First-principles data

We ran r2SCAN+rVV10 on the reaction NH2* → NH* + H* (ligand's decomposition on a metal; following NH3 → NH2* + H) on adsorbate-free Ta(110) (1.23 nm² surface cell) and found that its Bader charge of the reacting N atom at the transition state is -1.37 e and its Bader charge of the reacting H atom at the transition state is 0.00 e. When the reaction NH3(g) → NH2* + H* (dissociative adsorption) at the two atoms of one dimer (bare C and bare C) on diamond(001)-2x1, H-covered except at the site (1.01 nm² surface cell) is calculated with r2SCAN+rVV10, the Bader charge of the reacting N atom at the transition state is -1.00 e and the Bader charge of the reacting H atom at the transition state is 0.42 e.